Computed values

one Xe atom on free-standing graphene with a V_6 pore formed by removing one hexagonal ring, at its physisorption site by r²SCAN+rVV10 → magnitude of the largest atomic moment opposing the main one, in its PAW sphere 0.58 μ_B, largest on-site moment in the PAW sphere, magnitude 0.58 μ_B
single O2 molecule + free-standing graphene with a 6-atom, single-hexagon pore, split apart and chemisorbed by rev-vdW-DF2 on r²SCAN+rVV10 geometries (remark: one such state, which may not be the lowest) → magnitude of the largest atomic moment opposing the main one, in its PAW sphere 0.49 μ_B, largest on-site moment in the PAW sphere, magnitude 0.49 μ_B
free-standing h-BN monolayer with one N vacancy and one F atom on its surface, saddle-point configuration for permeation, upper denotes one of the optimized defect's two different faces by RPBE-D3(0) on r²SCAN+rVV10 geometries → magnitude of the largest atomic moment opposing the main one, in its PAW sphere 0.36 μ_B, largest on-site moment in the PAW sphere, magnitude 0.36 μ_B